Simulation summary

compound & symmetry & case & theory & remark & result \\
\hline
Ti2Pd3 & Cmcm & (010) surface, 9.4 Å film & GGA-PBEsol & - & work function Φ 4.47 eV \\
BaAuIn2Ge & I4mm & neutral Au vacancy, 25-atom cell, from the pure elements & r2SCAN+SOC & doubtful: it includes the strain energy of another functional's geometry & defect formation enthalpy ΔHf 1.52 eV \\
ordered In0.8Al0.2As0.6Sb0.4 & P1 & Pb_In (site 2 of 4), 1 in 12 & r2SCAN meta-GGA & - & calculated HOMO-LUMO gap 0.000 eV \\
Nb3Te4 & P6_3/m & Zr_Nb, 1 in 12 & r2SCAN meta-GGA & - & substitution energy E_sub -1.13 eV \\
MgSc4Ir2Cu & R-3m & neutral Cu_Mg, 32-atom cell & HISS & - & electronic DOS in a window of about ±0.4 eV centered on the Fermi energy 0.488 states/eV per atom \\
Cd3S2Se & Cc & (010) surface, 10.9 Å film & TM & doubtful: it includes the strain energy of another functional's geometry & surface energy per unit area 0.38 J m-2 \\
AgCd2BSe4 & I-4 & - & revTPSS & - & hole effective mass (harmonic mean over directions) 0.204 m_0 \\
MgPd2Zn & P4/mmm & - & PET-OMAD-S (machine-learned potential) & - & cell volume per atom 14.6 A^3/atom \\